Task: estimate the r²SCAN+rVV10 result for the band of the Si-O stretch of OH bonded to Si (mixed with the bend of OH bonded to Si; motion of the slab's own bonds; 5 modes per cell) at the reacting site before the step O-H* + Hf(MeCp)2Me(OMe) → O-Hf(MeCp)2(OMe)* + CH4 on (101) surface of α-cristobalite SiO2 with 4.9 Q³ silanols/nm² (cell area 1.6 nm²).
Answer: mean bond distance of the stretching bonds 1.630 Å, Cartesian harmonic force constant k coupling the two atoms along their bond 26.4 eV/Å² and assigned motion's contribution to the vibrational band 51 %

Q: What does r²SCAN on HSE06 geometries give for the As–Fe complex (As_N–Fe_Ga) in GaN (charge +2, spin 5/2, about Cs symmetry, nucleus: Ga with 3 N at 1.89 to 1.90 Å and 1 As at 2.42 Å, 4.0 Å from the atom with the most spin, mean of 2 alike) (remark: a state with opposed spins is lower; not HSE06's ground state; not a gapped ground state in this method)?
A: The ⁶⁹Ga quadrupole coupling constant is 43.6 MHz and the spin-up minus spin-down electron count in the atom's Voronoi cell is 0.030 electrons.

Task: estimate the HSE06 hybrid DFT result for a V_O–H complex near the o-HfO2(100)/a-SiO2 interface (in orthorhombic HfO2, 0.7 Å from interface 1) (remark: one site in one model).
Answer: spin-only total magnetic moment of the supercell, charge state 0 1 Bohr magnetons, shortest interatomic distance from the H atom to a bonded neighbour, Hf, charge state 0 1.975 Å, q_IAO(H), charge state 0 -0.29 e and largest Hirshfeld-projected spin on any one atom, an Hf atom, charge state 0 0.39 Bohr magnetons

Q: What does GGA-PBEsol give for Ba-substituted perovskite SrTiO3 (4 Ba on Sr sites per 8 formula units) (one quasi-random cell, (110) film at -2% biaxial strain, space group Ama2) (remark: not checked against measurements; for one orientation of the dopants)?
A: The E(strained) − E(stress-free) is 48.7 meV per formula unit and the ½(σ11 + σ22) in the film plane (positive when tensile) is -7.1 GPa.

Q: What does GGA-PBEsol give for the band of the Si-H stretch of SiH2 bonded to Cl and Ge (2 modes per cell) at the reacting site after the step SiH3Cl(g) → SiH2Cl* + H* (at the two atoms of one dimer (bare Si and bare Ge)) on bare silicon (001) surface with a 2×1 reconstruction (cell area 2.4 nm²) (remark: the product may have lower forms)?
A: The intensity-weighted harmonic frequency ΣI_iω_i/ΣI_i is 2161 1/cm.

Q: What does LAK ΔSCF on r²SCAN geometries give for an O atom (neighbours Ga at 1.85 Å (which has 4 O), Ga at 1.91 Å (4 O), Ga at 2.05 Å (4 O); 2.38 Å from the defect) at an O vacancy holding two H (charge 0; as two H on metals; the missing O was bonded to 3 Ga and 1 Zn; nearest metals Ga at 1.7 Å, Ga at 2.0 Å, Ga at 2.4 Å, Zn at 2.7 Å and Ga at 3.5 Å) in amorphous In-Ga-Zn oxide (In:Ga:Zn = 1:4:1) (remark: not checked against measurements; a learned potential made the glass)?
A: The O 1s binding energy relative to the average for oxygen in the defect-free film is 0.59 eV.

Task: estimate the HSE06 on r²SCAN geometries result for an O atom (bonded to 2 Ga and 1 Zn at 1.83 to 1.99 Å) in In-Ga-Zn oxide (amorphous, 1:3:6 metal atomic ratio) (defect-free, melt-quenched sample 7) (remark: such values missed their lab check; a learned potential made the glass).
Answer: ¹⁷O quadrupolar coupling constant C_Q 5.54 MHz

Task: estimate the r2SCAN meta-GGA result for an H atom (neighbours Zn at 1.63 Å (which has 3 O), Zn at 1.68 Å (4 O); nearest O at 2.49 and 2.75 Å) at an O vacancy holding two H (charge 0; as two H on metals; the missing O was bonded to 4 Zn; nearest metals Zn at 1.9 Å, Zn at 1.9 Å, Zn at 2.3 Å, Zn at 2.4 Å and Zn at 3.1 Å) in amorphous In-Zn oxide (In:Zn = 1:5) (remark: such values missed their lab check, which had only other elements; a learned potential made the glass).
Answer: ²H quadrupolar coupling constant (C_Q) 0.090 MHz and asymmetry ηQ of the quadrupole coupling tensor 0.09

Task: estimate the binary-encounter-Bethe (BEB) theory on G0W0 levels//ωB97X-D3(BJ) result for gaseous BiH (name: bismuth monohydride) (remark: this method missed its lab check).
Answer: σ_max (total electron-impact ionization) 6.02 Å²

Task: estimate the harmonic transition-state theory on RPBE//rev-vdW-DF2 result for *Ir(CH2CHCH2)3 + *O → *Ir(CH2CHCH2)2(CH2CHCH) + *OH on Ir(100) (remark: a lower path, on which other bonds change too, may exist).
Answer: base-10 logarithm of the per-site forward rate constant in s⁻¹ at 200 °C and unit coverages 8.8, base-10 logarithm of the per-site forward rate constant in s⁻¹ at 300 °C and unit coverages 9.5, base-10 logarithm of the per-site forward rate constant in s⁻¹ at 400 °C and unit coverages 10.0 and log10 of the reverse rate coefficient in s⁻¹ per surface site at 300 °C, for unit coverages of the reacting species -13.8

Task: estimate the PBE0-D3(BJ) on r²SCAN+rVV10 geometries result for the reaction Ge-Ge + HF → Ge-F + H-Ge of one molecule with one Ge-Ge bond in vitreous GeSe (one scissile bond of 2.59 Å chosen for a low-energy transition state, 2 Se and 1 Ge around the attacked Ge, 3 Se and 1 Ge around the leaving Ge at 107°, 116° and 122° to the scissile bond) (remark: not checked against measurements; a learned potential made the glass).
Answer: E(pre-reaction complex) − E(empty glass) − E(free molecule) -0.06 eV

Q: What does a collision-limit estimate on CCSD(T)//PBE0-D3(BJ) give for the gas-phase reaction GaCl2(Me-amd) → GaCl2 + Me-amd (Me-amd: N,N'-dimethylacetamidinato) (remark: not checked against measurements; the program warned about an electronic state)?
A: The log₁₀ of the upper-bound high-pressure-limit rate coefficient in s⁻¹ at 200 °C is -25.8, the log₁₀ of the upper-bound high-pressure-limit rate coefficient in s⁻¹ at 300 °C is -17.8 and the log₁₀ of the upper-bound high-pressure-limit rate coefficient in s⁻¹ at 400 °C is -12.1.